Calculated properties

the reaction Mo(OH)* → MoO* + H* on Mo(321) by RPBE//rev-vdW-DF2 -> activation barrier from the adsorbed reactant 0.89 eV
monoclinic hafnium(IV) oxide, Si_Hf–V_Hf pair, charge -3, spin 1/2, about C1 symmetry, nucleus: Hf with 7 O at 2.04 to 2.27 Å, 4.28 Å from the atom with the most spin by HSE06 hybrid DFT (remark: the isotropic part lacks core polarization) -> principal ¹⁷⁷Hf hyperfine value (smallest in size) 1.25 MHz, principal ¹⁷⁷Hf hyperfine value (middle in size) 1.31 MHz, principal ¹⁷⁷Hf hyperfine value (largest in size) 2.56 MHz
gas-phase reaction SiCl3(CH2CH2CH3) + Si(NH2)4 → Si(NH2)3(NHSiCl2(CH2CH2CH3)) + HCl, second reactant: a molecular model of an amino group; surface modeled: silicon nitride by ωB97M-V//ωB97X-D3(BJ) (remark: not checked against measurements) -> transition-state enthalpy at 298 K (relative to the separated reactants, singlet path, step 1 of 2) 22.9 kJ/mol
amorphous In-Zn oxide (In:Zn = 2:1), O atom (bonded to 3 In; 3.34 Å from the defect) at an O vacancy holding one H (charge -1; as H on metal; the missing O was bonded to 3 In; nearest metals In at 1.5 Å, In at 2.1 Å, In at 2.4 Å, Zn at 2.4 Å and In at 3.6 Å) by HSE06 on r2SCAN geometries (remark: such values missed their lab check; a learned potential made the glass; it may ionize in a larger cell; metals trap two of the electrons, and in HSE06 such forms are almost never as stable as charge +1; includes a lasting rearrangement of the glass) -> quadrupole coupling C_Q of ¹⁷O 4.12 MHz
Si0.5Ge0.5(100)-(2×1), with one H on each dimer atom, etch step (*Ge)GeF3 + HF(g) + H2O(g) → *GeH + GeF4(g) + H2O(g) (HF breaking the last Ge-Ge back bond, with H2O as the proton's relay; once the site has reacted with 2 HF), 1.22 nm² cell by transition-state theory on rev-vdW-DF2//r2SCAN+rVV10 (remark: r2SCAN+rVV10 missed its lab check on barriers; one random arrangement of the alloy) -> log10 of the rate constant of crossing the barrier in s⁻¹ (from the adsorbed state, 25 °C) -21.2, log10 of the rate constant of crossing the barrier in s⁻¹ (from the adsorbed state, 250 °C) -7.3, log10 of the rate constant of crossing the barrier in s⁻¹ (from the adsorbed state, 600 °C) 0.0
gas-phase dissociative ionization e⁻ + GeCl3(NHtBu) → GeCl2(NHtBu) + Cl⁺ + 2 e⁻ by r2SCAN-D4//ωB97X-D3(BJ) (remark: not checked against measurements) -> thermochemical threshold energy at 0 K 16.73 eV
gas-phase ion-pair formation e⁻ + TiEtCl3 → TiEtCl2⁺ + Cl⁻ + e⁻ by ωB97M-V//ωB97X-D3(BJ) (remark: not checked against measurements) -> thermochemical threshold energy at 0 K 8.21 eV
aluminium nitride (AlN), O_i, most stable configuration of each charge state by r2SCAN meta-GGA (remark: not checked against measurements) -> transition level above valence band (0/-2) 2.71 eV, pressure coefficient of the transition level's height above the valence band (0/-2) 4 meV/GPa, pressure coefficient of the transition level's depth below the conduction band (0/-2) 38 meV/GPa
amorphous-phase InGaZnO4, Zn atom (neighbours O at 1.91, 1.97 and 2.03 Å; H at 1.67 Å; nearest metal Ga at 3.08 Å; 1.58 Å from the defect) at an O vacancy holding one H (charge -1; as H on metal; the missing O was bonded to 2 In, 1 Ga and 1 Zn; nearest metals Zn at 1.6 Å, Ga at 2.2 Å, In at 2.4 Å, Ga at 3.1 Å and In at 3.3 Å) by r2SCAN ΔSCF (remark: not checked against measurements; a learned potential made the glass; metals trap two of the electrons, and in HSE06 such forms are almost never as stable as charge +1; without the cell's charged background, about 0.2 eV higher per unit of positive charge) -> core-level Zn 2p binding-energy shift (relative to its element's mean in the defect-free film) -0.11 eV
a free-standing (100) film of 6 cation layers cut from polar orthorhombic (Pca21) Hf0.5Zr0.5O2, polar axis c, Hf and Zr in alternate planes, with 1 HCl taken up on each face per 26 Å² cell by HSE06 on r2SCAN+rVV10 geometries (remark: not checked against measurements; sensitive to the arrangement of H; the k-mesh can miss a band edge) -> electron affinity (from the bulk band edge, polarization's positive face) 3.47 eV, electron affinity (from the bulk band edge, polarization's negative face) 3.70 eV
Al2O3(0001) (α phase, clean surface), O atom (in CHO2; bonded to C; accepting an H bond from O) of reacted HCOOH (split into CHO2 (on Al) and H (on O)), adsorbate coverage of 0.73 per nm² by PBEsol ΔSCF on r2SCAN+rVV10 geometries (remark: not checked against measurements; other products may be lower) -> core-level O 1s binding-energy shift (relative to O bonded to C in gaseous HCOOH) -2.01 eV
WC in P-6m2, Mn migration by the interstitial mechanism by r2SCAN meta-GGA -> Bader charge of Mn (at the transition state) 0.16 e, magnetic moment of Mn (at the transition state) 1.17 μB, relaxation volume (at the transition state) 13.2 Å³, shortest Mn-C distance (at the transition state) 1.98 Å, shortest Mn-W distance (at the transition state) 2.20 Å
a single Ru adatom on one layer of pseudomorphic Pt on Ru(0001) by r2SCAN+rVV10 (remark: not checked against measurements; the added element's arrangement is assumed) -> hopping diffusion barrier in the easiest direction 0.121 eV
the reactant complex of the gas-phase ligand exchange Mo(CH2CHCH2)Cp(CO)2 + Zn(C2H5)2 → Mo(C2H5)Cp(CO)2 + Zn(CH2CHCH2)(C2H5), singlet by r2SCAN-D4//ωB97X-D3(BJ) (remark: not checked against measurements) -> enthalpy at 298 K relative to the separated reactants 20.1 kJ/mol
the reaction TiBr4* → TiBr3* + Br* on N/Ti-terminated TiN(100) by r2SCAN+rVV10//rev-vdW-DF2 (remark: this method puts whole depositions too far uphill) -> reaction energy (each species adsorbed separately) 0.65 eV
gaseous Rh(MeCp)(C2H4)2, name: bis(ethylene)(methylcyclopentadienyl)rhodium by ωB97M-V//ωB97X-D3(BJ) (remark: the ion is at best metastable) -> Rh 4d share of the extra electron's orbital in the relaxed anion 48 %, C 2p share of the extra electron's orbital in the relaxed anion 46 %, root-mean-square radius of the extra electron's orbital in the relaxed anion 2.1 Å
Ca-doped polar orthorhombic (Pca2_1) Hf0.5Zr0.5O2 with Ca on 3.12% of cation sites, compensating vacancies on 1.56% and uncompensated vacancies on 3.12% of the O sites, fully relaxed (zero stress), one Zr16Hf15CaO61 SQS realization, single ferroelectric domain, Voigt axes 1 ∥ long lattice vector and 3 ∥ P counted from fluorite by r2SCAN meta-GGA (remark: not checked against measurements) -> piezoelectric constant d33 -1.4 pm/V, piezoelectric constant d31 -2.4 pm/V, piezoelectric constant d32 -2.2 pm/V, piezoelectric constant d15 -1.1 pm/V, piezoelectric constant d24 8.8 pm/V, piezoelectric constant d33,f of a clamped film (along c) -2.83 pm/V
gaseous PCl2(OiPr), name: dichloro(isopropoxy)phosphine by ωB97X-D3(BJ) -> zero-point energy 2.820 eV
S + K system (two neutral atoms in free space), lowest-energy state found, zero impact parameter, as a function of c.m. collision energy by scalar-relativistic LDA (remark: not checked against measurements) -> distance of closest approach (at 1 eV) 1.816 Å, distance of closest approach (at 3 eV) 1.705 Å, distance of closest approach (at 10 eV) 1.480 Å, distance of closest approach (at 30 eV) 1.216 Å, distance of closest approach (at 100 eV) 0.952 Å, distance of closest approach (at 300 eV) 0.691 Å
one Re atom on free-standing pristine monolayer 1H-WSe2 by r2SCAN+rVV10 (remark: this method missed its lab check; a second code binds it more weakly) -> energy relative to the free atom (at the transition state for passing through) -0.77 eV
B2H6 adsorbed on amorphous Si3N4 with 4.3 NH2 and 4.3 NH per nm², undissociated, 0.86 molecules/nm² by r2SCAN+rVV10 (remark: one small patch, and a learned potential made the glass; the surface is metastable, as it has a lower form; at best metastable, as a reacted form is lower in r2SCAN+rVV10) -> deformation energy of the surface 0.02 eV, deformation energy of the adsorbate 0.01 eV, interaction energy of the deformed adsorbate and surface -0.42 eV, nonlocal dispersion term of the adsorption energy -0.22 eV
amorphous oxide with a metal composition of In:Ga:Zn = 3:1:1, O atom (bonded to 2 In and 1 Zn; 3.02 Å from the defect) at an O vacancy holding one H (charge -1; as H on metal; the missing O was bonded to 2 In and 1 Zn; nearest metals Ga at 1.1 Å, Zn at 1.8 Å, Zn at 2.0 Å, In at 3.3 Å and Zn at 3.4 Å) by HSE06 on r2SCAN geometries (remark: such values missed their lab check; a learned potential made the glass; it may ionize in a larger cell; metals trap two of the electrons, and in HSE06 such forms are almost never as stable as charge +1; the sign means little, as η is near 1) -> quadrupole coupling C_Q of ¹⁷O 4.99 MHz
gas-phase dissociative ionization e⁻ + In(allyl)Me2 → InMe2⁺ + allyl + 2 e⁻ by r2SCAN-D4//ωB97X-D3(BJ) (remark: not checked against measurements) -> thermochemical threshold energy at 0 K 7.69 eV
bare (110) face of tungsten, reaction [C6H5N]H* + Ta(NMe2)5 → [C6H5N]Ta(NMe2)4* + HNMe2 (Ta(NMe2)5 = pentakis(dimethylamido)tantalum) at a full inhibitor layer of aniline (bound by aniline → C6H6N* + ½ H2; 2.0 per nm²), 1.48 nm² slab cell, gas phase at 10 Pa by transition-state theory on optB88-vdW//r2SCAN+rVV10 (remark: not checked against measurements; an unconfirmed saddle; with estimated vibrations) -> Arrhenius activation energy of the reaction from the adsorbed state (250 °C) 0.66 eV, log10 of the rate constant of the reaction from the adsorbed state in s⁻¹ (250 °C) 3.2, log10 of the reverse rate constant in s⁻¹ (250 °C) 9.4, log10 of the reaction probability per collision (250 °C) -5.3
RhAl in Pm-3m, O trapped at a vacancy of Rh, O next to 4 Al and 1 Rh by r2SCAN meta-GGA (remark: rough, from a coarse k-mesh) -> relaxation volume -1.1 Å³
HfO2:Co (Pca2₁, 9.38% cation-site substitution, 4.69% of O sites vacant for charge balance), fully relaxed (zero stress), one Hf29Co3O61 SQS realization, single ferroelectric domain, Voigt axes 1 ∥ long lattice vector and 3 ∥ P counted from fluorite by HSE06 hybrid DFT (remark: not checked against measurements) -> piezoelectric constant d33 -1.4 pm/V, piezoelectric constant d31 0.5 pm/V, piezoelectric constant d32 -1.9 pm/V, piezoelectric constant d15 2.3 pm/V, piezoelectric constant d24 11.9 pm/V, piezoelectric constant d33,f of a clamped film (along c) -1.94 pm/V
gaseous Nb(NtBu)(NEt2)3 by PBE0-D3(BJ) -> shortest Nb-N distance (centre to ligand) 1.756 Å, longest Nb-N distance (centre to ligand) 2.010 Å, intrinsic atomic orbital charge on the central Nb 1.34 e, Bader charge on the central Nb 2.40 e
aqueous acid attack by H3O⁺ on cluster-modeled SiO2 (Si(OSiH3)(OH)2-OSiH3) with hydrolytic Si-O bond rupture, associative pathway, 3 additional explicit waters, etchant concentration 1 mol/L by DLPNO-CCSD(T)/CBS//B3LYP-D4 plus ωB97M-V/SMD solvation (remark: this method missed its lab check; probably too high, as the hydronium must stay beside the bond) -> Gibbs energy of the product complex relative to the separated reactants (25 °C) 58.0 kJ/mol
aqueous cleavage of the Si-Si bond of SiH(OSiH3)2-SiH3 (a cluster model of silicon's native oxide) by F⁻, associative pathway, 3 additional explicit waters, etchant concentration 1 mol/L by ωB97M-V/C-PCM//B3LYP-D4 (remark: this method missed its lab check; B3LYP-D4 and ωB97M-V disagree, so the saddle may be misplaced) -> Gibbs energy barrier at 25 °C (largest rise from the reactants or any minimum reached first) 44.5 kJ/mol, log10 of the Eyring rate per bond in s⁻¹ (25 °C, 1 mol/L of etchant) 5.0
Ge + Y system (two neutral atoms in free space), Ge → Y (at rest), vs. E_lab, classical scattering on the repulsive part of V(r), lowest state found by scalar-relativistic r2SCAN (remark: not checked against measurements) -> nuclear stopping cross section (at 182 eV) 397 eV Å², nuclear stopping cross section (at 545 eV) 723 eV Å², nuclear stopping cross section (at 1817 eV) 1300 eV Å², nuclear stopping cross section (at 5451 eV) 2070 eV Å²
Ge-site-doped SiGe (F-43m) with 3.7×10²⁰ Bi atoms per cm³ (1.56% of that sublattice), ordered alloy supercell, periodic charge-neutral doping, pristine r2SCAN lattice constants, SOC not included by LAK on r2SCAN geometries (remark: the same calculation in HSE06 missed its lab check) -> optical effective mass (undoped host with as many electrons in rigid bands) 0.338 m_e, unscreened plasma energy (undoped host with as many electrons in rigid bands) 1.22 eV
gaseous RuO2, name: ruthenium dioxide by r2SCAN-D4//ωB97X-D3(BJ) -> vertical ionization energy 9.78 eV